Computed values

* Pb6MgS7 in P-1, No. 2, Li_i (q = 0), 28-atom cell, from the pure elements: rev-vdW-DF2 (remark: doubtful: it includes the strain energy of another functional's geometry) formation energy E_f 0.07 eV
* MoVTa2C2 in P3m1, No. 156, C_i (q = 0), 24-atom cell, from the pure elements: r2SCAN formation energy E_f -0.23 eV